crystal  space group  method  result
Ba2BiTaO6 (barium bismuth tantalum oxide)  P4/mmm  SCAN  electronic density of states near the Fermi level (within about 0.2 eV) 0.086 states/eV per atom
TaSi5C6  Pm  GFN1-xTB (tight binding)  electronic density of states near the Fermi level (within about 0.4 eV) 0.234 states/eV per atom; G_Hill 99.61 GPa; Hill-averaged Young's modulus 254.1 GPa
LaLu2TiO6 (lanthanum lutetium titanium oxide)  P3m1  MACE-MPA-0 (machine-learned potential)  lowest zone-centre optic mode frequency (negative when imaginary) -50.28 cm⁻¹
Li8HfO6  R-3  GGA-PBEsol  volume per atom 8.7 Å3/atom